* aqueous cleavage of the Si-N bond of Si(SiH3)2(NH2)-NHSiH3 (a cluster model of silicon-rich nitride) by water (helped by H3PO4), extra explicit waters: 3, etchant: 1 M, mechanism: associative: PBE0-D3(BJ)/SMD//B3LYP-D4 (remark: this method missed its lab check) ΔG(INT4) vs. separated reactants (adduct, 25 °C) -10.4 kJ/mol, Gibbs energy change from the separated reactants to the fifth transition state (Si–O bond rupture) at 25 °C 15.4 kJ/mol, ΔG of the fifth intermediate (adduct) vs. separated reactants at 25 °C -13.0 kJ/mol, ΔG of the product complex vs. separated reactants (25 °C) -34.3 kJ/mol